Computed values

When a substitutional platinum impurity at the gallium site in gallium nitride (charge 0, spin 3/2, about C3v symmetry, nucleus: Ga with 4 N at 1.93 to 1.95 Å, 3.2 Å from the atom with the most spin, mean of 3 alike) is calculated with HSE06 (remark: the isotropic part lacks core polarization), the ⁶⁹Ga A-tensor eigenvalue of least magnitude is 0.18 MHz, the ⁶⁹Ga A-tensor eigenvalue of intermediate magnitude is -1.75 MHz and the largest-magnitude principal value of the ⁶⁹Ga hyperfine tensor is -3.18 MHz.